Computed values

[HSE06 on r2SCAN geometries] amorphous InGaZnO4, O atom (bonded to 1 In and 2 Ga; 2.46 Å from the defect) at an O vacancy holding one H (charge -1; as H on metal; the missing O was bonded to 1 In, 1 Ga and 1 Zn; nearest metals In at 1.9 Å, Ga at 2.1 Å, Zn at 2.1 Å, Ga at 2.8 Å and Ga at 3.2 Å) (remark: such values missed their lab check; a learned potential made the glass; it may ionize in a larger cell; metals trap two of the electrons, and in HSE06 such forms are almost never as stable as charge +1): quadrupole coupling C_Q of ¹⁷O = 6.87 MHz